DFT-HSE06 predicts that Ag2AlBS4 (C2) has a mean electron effective mass of 0.25 m_e.

PBEsol+D3(BJ) predicts that SrNa2SeS (C2/m, #12) has a mean electron effective mass of 0.24 m_e.

DFT (LDA) predicts that Ag2Al2STe3 (C2, #5) has a mean electron effective mass of 0.15 m_e.

DFT-PBEsol predicts that Li2AgVS3Se (Cm, #8) has a mean electron effective mass of 2.51 m_e.

rev-vdW-DF2 gives SeS3 (P1, #1) a mean electron effective mass of 0.31 m_e.

r²SCAN+D3(BJ) predicts that a sheet of CdAlCl4 (P-1) (1 layer) has a mean electron effective mass of 1.11 m_e.

vdW-DF2 predicts that Ag4ZnCdSi2S4Se4 (P1, #1) has a mean electron effective mass of 0.15 m_e.

DFT-PBEsol gives CdZn3O4 (I-42m, #121) (remark: doubtful: the gap is so narrow that the bands may be inverted) a mean electron effective mass of 0.05 m_e.

TPSS gives SrCa2O3 (P-3m1, #164) a mean electron effective mass of 0.54 m_e.

HISS predicts that SbGaS2Te (Cc, #9) (remark: doubtful) has a mean electron effective mass of 0.64 m_e.

DFT-PBEsol predicts that Sr5Se4Te (I4/m, #87) (remark: doubtful) has a mean electron effective mass of 0.37 m_e.

DFT (LDA) gives SnSiBi2Te6 (P31m, #157) (remark: doubtful: the gap is so narrow that the bands may be inverted) a mean electron effective mass of 0.08 m_e.

vdW-DF gives InSnCrF6 (P3, #143) a mean electron effective mass of 1.54 m_e.

DFT-r2SCAN predicts that CdGa4P4Se (Cm, #8) has a mean electron effective mass of 0.15 m_e.

HSE12s predicts that a 2D slab of Te2As2S (R-3m, #166) (3 layers thick) has a mean electron effective mass of 0.09 m_e.

r²SCAN+rVV10 predicts that Cu2CrS4 (P-42m, #111) has a mean electron effective mass of 2.17 m_e.